Relaxed structures from a DFT study of COOH adsorbed on Rh(211) precovered with 1.7 hfac per nm²

They can include metastable forms and reference structures, such as a clean host or a free molecule. Learned potentials proposed many of the starting structures, and made any amorphous part.

A slab (C16F18H4O8Rh120), relaxed in rev-vdW-DF2 with the first 60 atoms held:
166
Lattice="13.4753 0 0 -2.6951 13.2031 0 0 0 27.5" pbc="T T F"
Rh 6.738 0 6
Rh -0.27 1.32 6
Rh 6.199 2.641 6
Rh -0.808 3.961 6
Rh 5.66 5.281 6
Rh -1.347 6.601 6
Rh 5.121 7.922 6
Rh -1.887 9.242 6
Rh 4.582 10.562 6
Rh -2.426 11.883 6
Rh 2.156 0.44 6.778
Rh 8.624 1.76 6.778
Rh 1.617 3.081 6.778
Rh 8.085 4.401 6.778
Rh 1.078 5.721 6.778
Rh 7.546 7.042 6.778
Rh 0.539 8.362 6.778
Rh 7.007 9.682 6.778
Rh 0 11.002 6.778
Rh 6.468 12.323 6.778
Rh 11.05 0.88 7.556
Rh 4.043 2.2 7.556
Rh 10.511 3.521 7.556
Rh 3.504 4.841 7.556
Rh 9.972 6.161 7.556
Rh 2.965 7.482 7.556
Rh 9.433 8.802 7.556
Rh 2.426 10.122 7.556
Rh 8.894 11.443 7.556
Rh 1.887 12.763 7.556
Rh 0 0 8.334
Rh 6.468 1.32 8.334
Rh -0.539 2.641 8.334
Rh 5.929 3.961 8.334
Rh -1.078 5.281 8.334
Rh 5.39 6.601 8.334
Rh -1.617 7.922 8.334
Rh 4.851 9.242 8.334
Rh -2.156 10.562 8.334
Rh 4.312 11.883 8.334
Rh 8.894 0.44 9.112
Rh 1.887 1.76 9.112
Rh 8.355 3.081 9.112
Rh 1.347 4.401 9.112
Rh 7.816 5.721 9.112
Rh 0.808 7.042 9.112
Rh 7.277 8.362 9.112
Rh 0.27 9.682 9.112
Rh 6.738 11.002 9.112
Rh -0.269 12.323 9.112
Rh 4.312 0.88 9.89
Rh 10.78 2.2 9.89
Rh 3.773 3.521 9.89
Rh 10.241 4.841 9.89
Rh 3.234 6.161 9.89
Rh 9.702 7.482 9.89
Rh 2.695 8.802 9.89
Rh 9.163 10.122 9.89
Rh 2.156 11.443 9.89
Rh 8.624 12.763 9.89
Rh 5.103 7.913 10.648
Rh 11.561 9.237 10.65
Rh 11.028 11.881 10.65
Rh 13.187 1.319 10.65
Rh 6.181 2.638 10.652
Rh 12.643 3.959 10.654
Rh 5.635 5.272 10.66
Rh 12.111 6.596 10.652
Rh 4.563 10.556 10.651
Rh 4.021 13.199 10.651
Rh 2.143 0.437 11.392
Rh 8.601 1.759 11.394
Rh 1.589 3.08 11.408
Rh 8.061 4.4 11.427
Rh 1.066 5.714 11.395
Rh 7.52 7.026 11.424
Rh 0.512 8.359 11.401
Rh 6.991 9.674 11.394
Rh -0.028 10.995 11.399
Rh 6.446 12.314 11.395
Rh 11.053 0.884 12.185
Rh 4.046 2.207 12.182
Rh 10.521 3.522 12.231
Rh 9.969 6.158 12.196
Rh 2.97 7.482 12.189
Rh 9.428 8.818 12.231
Rh 2.427 10.126 12.204
Rh 8.896 11.45 12.21
Rh 1.893 12.734 12.2
Rh 3.513 4.84 12.264
Rh 0.014 0.014 13.01
Rh 6.465 1.31 13.023
Rh -0.539 2.657 13.018
Rh 5.939 3.952 13.021
Rh -1.058 5.286 13.023
Rh 5.39 6.601 13.015
Rh -1.613 7.929 13.014
Rh 4.857 9.233 13.008
Rh 11.314 10.581 13.015
Rh 4.323 11.878 13.022
Rh 8.859 0.428 13.682
Rh 1.856 1.762 13.687
Rh 8.355 3.039 13.687
Rh 1.356 4.417 13.71
Rh 0.776 7.033 13.683
Rh 7.271 8.368 13.691
Rh 0.223 9.697 13.69
Rh 6.703 10.983 13.686
Rh -0.29 12.317 13.689
Rh 7.799 5.719 13.777
Rh 4.23 0.875 14.448
Rh 9.699 7.489 14.449
Rh 10.733 2.157 14.472
Rh 3.747 3.486 14.49
Rh 10.224 4.831 14.498
Rh 3.189 6.185 14.504
Rh 2.631 8.793 14.462
Rh 9.132 10.131 14.458
Rh 2.143 11.462 14.451
Rh 8.575 12.758 14.48
O 7.364 5.434 15.859
C 4.082 1.501 16.306
O 3.614 6.93 16.325
C 3.433 8.248 16.33
C 11.704 0.457 16.362
F 0.473 1.279 16.399
O 11.269 1.714 16.363
C 10.403 5.856 16.419
O 9.94 7.093 16.39
O 3.889 2.736 16.468
C 9.558 4.666 16.542
F -0.83 6.676 16.512
F 5.808 8.426 16.503
O 8.931 10.324 16.52
C 8.03 12.569 16.525
C 8.118 4.739 16.578
C 2.057 8.742 16.56
F 4.694 10.303 16.555
O 2.032 11.184 16.555
F -2.488 12.327 16.687
H 1.373 7.932 16.833
H 7.043 12.957 16.808
C 13.129 0.337 16.92
F 12.362 4.541 16.908
C 4.65 8.994 16.903
F -0.791 9.789 16.889
C 1.576 10.043 16.899
F 7.292 2.562 17.014
H 10.003 3.828 17.087
C 11.802 5.761 17.053
C 8.314 11.252 17.081
H 1.612 12.995 17.129
O 4.175 0.741 17.384
C 7.397 3.802 17.581
C 0.256 10.072 17.711
F 6.172 4.239 17.871
F 0.048 11.287 18.247
F 13.108 0.523 18.261
F 4.613 8.937 18.257
F 11.724 6.023 18.379
C 7.8 10.948 18.51
F 8.097 3.666 18.727
F 0.258 9.16 18.703
F 6.567 11.476 18.695
F 7.743 9.635 18.75
F 8.636 11.518 19.409

A slab (C16F18H4O8Rh120), relaxed in rev-vdW-DF2 with the first 60 atoms held:
166
Lattice="13.4753 0 0 -2.6951 13.2031 0 0 0 27.5" pbc="T T F"
Rh 6.738 0 6
Rh -0.27 1.32 6
Rh 6.199 2.641 6
Rh -0.808 3.961 6
Rh 5.66 5.281 6
Rh -1.347 6.601 6
Rh 5.121 7.922 6
Rh -1.887 9.242 6
Rh 4.582 10.562 6
Rh -2.426 11.883 6
Rh 2.156 0.44 6.778
Rh 8.624 1.76 6.778
Rh 1.617 3.081 6.778
Rh 8.085 4.401 6.778
Rh 1.078 5.721 6.778
Rh 7.546 7.042 6.778
Rh 0.539 8.362 6.778
Rh 7.007 9.682 6.778
Rh 0 11.002 6.778
Rh 6.468 12.323 6.778
Rh 11.05 0.88 7.556
Rh 4.043 2.2 7.556
Rh 10.511 3.521 7.556
Rh 3.504 4.841 7.556
Rh 9.972 6.161 7.556
Rh 2.965 7.482 7.556
Rh 9.433 8.802 7.556
Rh 2.426 10.122 7.556
Rh 8.894 11.443 7.556
Rh 1.887 12.763 7.556
Rh 0 0 8.334
Rh 6.468 1.32 8.334
Rh -0.539 2.641 8.334
Rh 5.929 3.961 8.334
Rh -1.078 5.281 8.334
Rh 5.39 6.601 8.334
Rh -1.617 7.922 8.334
Rh 4.851 9.242 8.334
Rh -2.156 10.562 8.334
Rh 4.312 11.883 8.334
Rh 8.894 0.44 9.112
Rh 1.887 1.76 9.112
Rh 8.355 3.081 9.112
Rh 1.347 4.401 9.112
Rh 7.816 5.721 9.112
Rh 0.808 7.042 9.112
Rh 7.277 8.362 9.112
Rh 0.27 9.682 9.112
Rh 6.738 11.002 9.112
Rh -0.269 12.323 9.112
Rh 4.312 0.88 9.89
Rh 10.78 2.2 9.89
Rh 3.773 3.521 9.89
Rh 10.241 4.841 9.89
Rh 3.234 6.161 9.89
Rh 9.702 7.482 9.89
Rh 2.695 8.802 9.89
Rh 9.163 10.122 9.89
Rh 2.156 11.443 9.89
Rh 8.624 12.763 9.89
Rh 5.101 7.916 10.647
Rh 11.563 9.235 10.645
Rh 11.03 11.883 10.644
Rh 13.187 1.322 10.655
Rh 6.181 2.639 10.651
Rh 12.64 3.957 10.663
Rh 5.634 5.275 10.659
Rh 12.111 6.593 10.653
Rh 4.563 10.559 10.651
Rh 4.019 13.201 10.652
Rh 2.142 0.437 11.391
Rh 8.6 1.76 11.4
Rh 1.592 3.082 11.406
Rh 8.06 4.402 11.427
Rh 1.063 5.713 11.396
Rh 7.519 7.031 11.418
Rh 0.514 8.357 11.402
Rh 6.992 9.675 11.387
Rh -0.031 10.995 11.402
Rh 6.445 12.322 11.395
Rh 11.054 0.887 12.216
Rh 4.044 2.206 12.182
Rh 9.972 6.15 12.196
Rh 2.969 7.483 12.188
Rh 9.44 8.807 12.22
Rh 2.428 10.126 12.206
Rh 8.897 11.444 12.176
Rh 1.889 12.732 12.201
Rh 10.514 3.51 12.253
Rh 3.511 4.841 12.263
Rh 0.015 0.012 13.006
Rh 6.451 1.312 13.02
Rh -0.533 2.65 13.035
Rh 5.931 3.958 13.019
Rh -1.063 5.278 13.031
Rh 5.389 6.612 13.007
Rh -1.606 7.923 13.013
Rh 4.866 9.24 13.008
Rh 11.312 10.568 13.004
Rh 4.323 11.878 13.022
Rh 8.846 0.437 13.688
Rh 1.855 1.76 13.688
Rh 8.324 3.043 13.69
Rh 1.357 4.415 13.713
Rh 0.778 7.032 13.685
Rh 7.293 8.39 13.69
Rh 0.228 9.694 13.691
Rh 6.706 10.989 13.677
Rh -0.29 12.315 13.69
Rh 7.79 5.735 13.754
Rh 9.715 7.486 14.443
Rh 4.228 0.875 14.452
Rh 10.729 2.17 14.481
Rh 3.751 3.488 14.488
Rh 10.178 4.825 14.52
Rh 3.195 6.185 14.502
Rh 2.64 8.795 14.462
Rh 9.129 10.137 14.468
Rh 2.143 11.459 14.453
Rh 8.584 12.737 14.454
O 7.282 5.596 15.804
C 4.115 1.514 16.309
O 3.634 6.936 16.32
C 3.447 8.252 16.327
O 9.655 10.834 16.276
C 9.418 12.139 16.307
C 10.363 5.844 16.435
O 10 7.113 16.381
F -1.697 12.482 16.436
O 10.516 1.792 16.547
O 3.94 2.752 16.468
C 9.418 4.727 16.535
F 5.82 8.457 16.493
C 2.067 8.745 16.548
C 8.022 12.585 16.503
C 7.99 4.952 16.605
F -0.813 6.473 16.583
F 4.68 10.319 16.591
O 2.002 11.181 16.552
F 13.219 1.054 16.658
H 1.391 7.932 16.834
H 7.372 11.748 16.787
C 4.658 9.002 16.91
C 10.593 12.931 16.906
C 10.288 0.654 17.024
F 12.186 4.377 17.006
C 1.61 10.04 16.953
H 9.778 3.867 17.108
C 11.73 5.646 17.113
H 1.632 13.01 17.141
F -0.718 9.692 17.248
O 4.214 0.76 17.39
F 7.039 2.97 17.451
C 7.212 4.283 17.764
F 8.111 0.25 17.862
F 6.014 4.841 17.941
C 0.404 10.045 17.923
C 9.363 0.597 18.261
F 4.63 8.918 18.263
F 10.602 12.769 18.252
F 11.635 5.936 18.432
F 0.215 11.263 18.456
F 9.303 1.78 18.888
F 7.902 4.351 18.921
F 0.579 9.161 18.928
F 7.092 12.869 19.14

A slab (C16F18H4O8Rh120), relaxed in rev-vdW-DF2 with the first 60 atoms held:
166
Lattice="13.4753 0 0 -2.6951 13.2031 0 0 0 27.5" pbc="T T F"
Rh 6.738 0 6
Rh -0.27 1.32 6
Rh 6.199 2.641 6
Rh -0.808 3.961 6
Rh 5.66 5.281 6
Rh -1.347 6.601 6
Rh 5.121 7.922 6
Rh -1.887 9.242 6
Rh 4.582 10.562 6
Rh -2.426 11.883 6
Rh 2.156 0.44 6.778
Rh 8.624 1.76 6.778
Rh 1.617 3.081 6.778
Rh 8.085 4.401 6.778
Rh 1.078 5.721 6.778
Rh 7.546 7.042 6.778
Rh 0.539 8.362 6.778
Rh 7.007 9.682 6.778
Rh 0 11.002 6.778
Rh 6.468 12.323 6.778
Rh 11.05 0.88 7.556
Rh 4.043 2.2 7.556
Rh 10.511 3.521 7.556
Rh 3.504 4.841 7.556
Rh 9.972 6.161 7.556
Rh 2.965 7.482 7.556
Rh 9.433 8.802 7.556
Rh 2.426 10.122 7.556
Rh 8.894 11.443 7.556
Rh 1.887 12.763 7.556
Rh 0 0 8.334
Rh 6.468 1.32 8.334
Rh -0.539 2.641 8.334
Rh 5.929 3.961 8.334
Rh -1.078 5.281 8.334
Rh 5.39 6.601 8.334
Rh -1.617 7.922 8.334
Rh 4.851 9.242 8.334
Rh -2.156 10.562 8.334
Rh 4.312 11.883 8.334
Rh 8.894 0.44 9.112
Rh 1.887 1.76 9.112
Rh 8.355 3.081 9.112
Rh 1.347 4.401 9.112
Rh 7.816 5.721 9.112
Rh 0.808 7.042 9.112
Rh 7.277 8.362 9.112
Rh 0.27 9.682 9.112
Rh 6.738 11.002 9.112
Rh -0.269 12.323 9.112
Rh 4.312 0.88 9.89
Rh 10.78 2.2 9.89
Rh 3.773 3.521 9.89
Rh 10.241 4.841 9.89
Rh 3.234 6.161 9.89
Rh 9.702 7.482 9.89
Rh 2.695 8.802 9.89
Rh 9.163 10.122 9.89
Rh 2.156 11.443 9.89
Rh 8.624 12.763 9.89
Rh 5.101 7.916 10.647
Rh 11.563 9.235 10.645
Rh 11.03 11.883 10.644
Rh 13.187 1.322 10.654
Rh 6.181 2.639 10.651
Rh 12.64 3.957 10.663
Rh 5.634 5.275 10.659
Rh 12.111 6.593 10.653
Rh 4.563 10.559 10.651
Rh 4.019 13.201 10.652
Rh 2.142 0.437 11.39
Rh 8.6 1.76 11.4
Rh 1.592 3.082 11.406
Rh 8.06 4.402 11.427
Rh 1.063 5.713 11.396
Rh 7.519 7.031 11.418
Rh 0.514 8.357 11.402
Rh 6.992 9.675 11.387
Rh -0.031 10.995 11.402
Rh 6.445 12.322 11.395
Rh 11.054 0.887 12.217
Rh 4.044 2.205 12.181
Rh 9.972 6.149 12.196
Rh 2.969 7.483 12.188
Rh 9.44 8.807 12.22
Rh 2.428 10.126 12.206
Rh 8.897 11.444 12.176
Rh 1.889 12.732 12.201
Rh 10.514 3.51 12.253
Rh 3.511 4.841 12.262
Rh 0.016 0.012 13.005
Rh 6.451 1.312 13.02
Rh -0.532 2.651 13.035
Rh 5.931 3.958 13.019
Rh -1.063 5.278 13.031
Rh 5.389 6.612 13.008
Rh -1.606 7.923 13.013
Rh 4.866 9.24 13.008
Rh 11.312 10.568 13.004
Rh 4.323 11.878 13.022
Rh 8.847 0.436 13.689
Rh 1.855 1.76 13.688
Rh 8.325 3.043 13.69
Rh 1.357 4.415 13.713
Rh 0.778 7.032 13.685
Rh 7.292 8.39 13.691
Rh 0.228 9.694 13.691
Rh 6.707 10.989 13.678
Rh -0.29 12.315 13.69
Rh 7.79 5.734 13.754
Rh 9.715 7.485 14.443
Rh 4.228 0.875 14.451
Rh 10.73 2.169 14.481
Rh 3.751 3.488 14.488
Rh 10.179 4.824 14.519
Rh 3.194 6.185 14.502
Rh 2.639 8.795 14.462
Rh 9.129 10.137 14.467
Rh 2.144 11.459 14.452
Rh 8.586 12.738 14.455
O 7.28 5.588 15.803
C 4.118 1.515 16.308
O 3.626 6.933 16.322
C 3.442 8.249 16.328
O 9.656 10.831 16.276
C 9.425 12.136 16.307
C 10.357 5.844 16.435
O 9.988 7.112 16.383
F -1.688 12.472 16.428
O 3.941 2.753 16.467
C 9.418 4.723 16.535
F 5.817 8.451 16.492
C 2.064 8.747 16.547
C 8.033 12.591 16.504
O 10.533 1.798 16.55
C 7.989 4.937 16.599
F -0.821 6.485 16.584
F 4.679 10.314 16.595
O 2.005 11.183 16.552
F 13.233 1.048 16.657
H 1.384 7.936 16.832
H 7.377 11.759 16.792
C 4.655 8.996 16.911
C 10.604 12.923 16.903
C 10.314 0.662 17.036
F 12.188 4.386 17.006
C 1.611 10.044 16.954
H 9.783 3.864 17.107
C 11.725 5.652 17.114
H 1.641 13.013 17.142
F -0.715 9.7 17.262
O 4.222 0.763 17.39
F 7.069 2.928 17.418
C 7.211 4.243 17.744
F 8.173 0.224 17.946
F 6 4.774 17.91
C 0.411 10.052 17.931
F 10.619 12.76 18.248
C 9.427 0.609 18.3
F 4.629 8.909 18.264
F 11.629 5.942 18.432
F 0.227 11.271 18.463
F 9.356 1.8 18.908
F 7.886 4.316 18.91
F 0.59 9.169 18.936
F 7.206 12.907 19.182

A slab (C15F18H3O6Rh120), relaxed in rev-vdW-DF2 with the first 60 atoms held:
162
Lattice="13.4753 0 0 -2.6951 13.2031 0 0 0 27.5" pbc="T T F"
Rh 6.738 0 6
Rh -0.27 1.32 6
Rh 6.199 2.641 6
Rh -0.808 3.961 6
Rh 5.66 5.281 6
Rh -1.347 6.601 6
Rh 5.121 7.922 6
Rh -1.887 9.242 6
Rh 4.582 10.562 6
Rh -2.426 11.883 6
Rh 2.156 0.44 6.778
Rh 8.624 1.76 6.778
Rh 1.617 3.081 6.778
Rh 8.085 4.401 6.778
Rh 1.078 5.721 6.778
Rh 7.546 7.042 6.778
Rh 0.539 8.362 6.778
Rh 7.007 9.682 6.778
Rh 0 11.002 6.778
Rh 6.468 12.323 6.778
Rh 11.05 0.88 7.556
Rh 4.043 2.2 7.556
Rh 10.511 3.521 7.556
Rh 3.504 4.841 7.556
Rh 9.972 6.161 7.556
Rh 2.965 7.482 7.556
Rh 9.433 8.802 7.556
Rh 2.426 10.122 7.556
Rh 8.894 11.443 7.556
Rh 1.887 12.763 7.556
Rh 0 0 8.334
Rh 6.468 1.32 8.334
Rh -0.539 2.641 8.334
Rh 5.929 3.961 8.334
Rh -1.078 5.281 8.334
Rh 5.39 6.601 8.334
Rh -1.617 7.922 8.334
Rh 4.851 9.242 8.334
Rh -2.156 10.562 8.334
Rh 4.312 11.883 8.334
Rh 8.894 0.44 9.112
Rh 1.887 1.76 9.112
Rh 8.355 3.081 9.112
Rh 1.347 4.401 9.112
Rh 7.816 5.721 9.112
Rh 0.808 7.042 9.112
Rh 7.277 8.362 9.112
Rh 0.27 9.682 9.112
Rh 6.738 11.002 9.112
Rh -0.269 12.323 9.112
Rh 4.312 0.88 9.89
Rh 10.78 2.2 9.89
Rh 3.773 3.521 9.89
Rh 10.241 4.841 9.89
Rh 3.234 6.161 9.89
Rh 9.702 7.482 9.89
Rh 2.695 8.802 9.89
Rh 9.163 10.122 9.89
Rh 2.156 11.443 9.89
Rh 8.624 12.763 9.89
Rh 13.186 1.318 10.65
Rh 6.179 2.637 10.65
Rh 5.106 7.915 10.647
Rh 12.641 3.959 10.655
Rh 5.641 5.271 10.655
Rh 12.107 6.596 10.653
Rh 11.56 9.238 10.652
Rh 4.564 10.557 10.652
Rh 11.028 11.88 10.651
Rh 4.018 13.198 10.652
Rh 2.138 0.434 11.388
Rh 8.598 1.756 11.394
Rh 1.587 3.08 11.4
Rh 8.062 4.399 11.422
Rh 1.055 5.718 11.391
Rh 7.521 7.027 11.422
Rh 0.508 8.357 11.401
Rh 6.993 9.675 11.394
Rh -0.027 10.993 11.397
Rh 6.445 12.313 11.395
Rh 11.052 0.882 12.184
Rh 4.043 2.2 12.184
Rh 10.521 3.518 12.229
Rh 3.505 4.866 12.211
Rh 9.966 6.155 12.197
Rh 2.966 7.489 12.179
Rh 9.428 8.816 12.233
Rh 2.428 10.115 12.203
Rh 8.897 11.448 12.211
Rh 1.891 12.733 12.213
Rh 0.014 0.014 13.011
Rh 6.463 1.311 13.028
Rh -0.536 2.651 13.018
Rh 5.937 3.954 13.022
Rh -1.065 5.283 13.023
Rh 5.386 6.6 13.011
Rh -1.614 7.928 13.017
Rh 4.857 9.233 13.01
Rh -2.158 10.583 13.018
Rh 4.321 11.873 13.028
Rh 8.856 0.426 13.68
Rh 1.877 1.763 13.688
Rh 8.35 3.036 13.683
Rh 1.359 4.412 13.701
Rh 0.776 7.024 13.681
Rh 7.269 8.367 13.691
Rh 0.225 9.696 13.69
Rh 6.702 10.982 13.686
Rh -0.282 12.33 13.691
Rh 7.793 5.719 13.766
Rh 4.257 0.889 14.417
Rh 3.736 3.49 14.421
Rh 10.732 2.154 14.47
Rh 10.215 4.826 14.498
Rh 3.198 6.158 14.49
Rh 9.696 7.484 14.453
Rh 2.631 8.773 14.457
Rh 9.132 10.13 14.459
Rh 2.133 11.449 14.464
Rh 8.571 12.755 14.48
O 7.341 5.416 15.845
O 3.605 6.877 16.322
C 3.4 8.191 16.334
C 11.693 0.451 16.364
F 0.462 1.264 16.408
O 11.263 1.709 16.362
C 10.347 5.844 16.435
O 9.864 7.074 16.399
C 9.528 4.641 16.544
C 8.088 4.655 16.505
F -0.895 6.689 16.525
F 5.769 8.431 16.513
C 2.014 8.661 16.528
O 8.916 10.32 16.52
O 1.916 11.092 16.504
C 8.015 12.566 16.522
F 4.6 10.272 16.614
F -2.505 12.315 16.706
H 1.34 7.839 16.791
H 7.028 12.956 16.8
C 13.115 0.327 16.93
F 12.32 4.555 16.937
C 4.596 8.955 16.928
C 1.526 9.957 16.901
F -0.828 9.734 17.046
F 7.857 2.364 17.148
H 9.982 3.796 17.072
C 11.746 5.77 17.071
C 8.294 11.247 17.077
F 6.052 3.6 17.206
C 7.377 3.611 17.406
C 0.272 9.975 17.812
F 13.086 0.521 18.27
F 4.562 8.861 18.28
F 11.664 6.042 18.395
F 0.116 11.162 18.409
C 7.766 10.941 18.501
F 7.615 3.879 18.709
F 7.725 9.629 18.746
F 6.523 11.452 18.667
F 0.328 9.017 18.761
F 8.581 11.527 19.409
